Computed values

a Ga vacancy near the interface of Al2O3 on GaN(0001), 6.1 Å into the GaN from interface 1, the Ga face, (0001), of GaN against Al2O3, at a site bonded to 4 N | hybrid DFT (HSE06) (remark: one site in one model; this method missed its lab check) | 0/-1 trap level above the GaN valence band edge: 1.41 eV | CTL (0/-1) depth below the GaN CBM: 1.80 eV | ε(0/-1) − E$_{VBM}$, a-Al$_2$O$_3$: 1.78 eV | E$_c$ − E(0/-1), amorphous Al$_2$O$_3$: 3.65 eV | -1/-2 trap level above the GaN valence band edge: 1.84 eV | CTL (-1/-2) depth below the GaN CBM: 1.37 eV
interstitial H near the interface of SiO$_2$ with GaN of either polarity, a-SiO$_2$ on N-face GaN(000$\bar{1}$), interface 2, 2.4 Å into the a-SiO$_2$, 1 O neighbours for q = +1, 1 Ga for q = -1 | TASK (remark: one site in one model; its depth differs with its charge; the same calculation in HSE06 missed its lab check) | +1/-1 trap level above the GaN valence band edge: 2.47 eV
N vacancy near the interface of Al$_{0.25}$Ga$_{0.75}$N strained in-plane to the GaN(0001) lattice, 3.5 Å into the Al$_{0.25}$Ga$_{0.75}$N from interface 1, the Ga-face (0001) of GaN against Al$_{0.25}$Ga$_{0.75}$N, site bonded to 1 Al + 3 Ga | hybrid DFT (HSE06) (remark: one site in one model; one charge is only metastable; this method missed its lab check) | +1/0 trap level above the GaN valence band edge: 3.24 eV | CTL (+1/0) depth below the GaN CBM: -0.03 eV | +1/0 trap level above the Al$_{0.25}$Ga$_{0.75}$N valence band edge: 3.42 eV | CTL (+1/0) depth below the Al$_{0.25}$Ga$_{0.75}$N CBM: 0.29 eV | 0/-1 trap level above the GaN valence band edge: 3.39 eV | CTL (0/-1) depth below the GaN CBM: -0.18 eV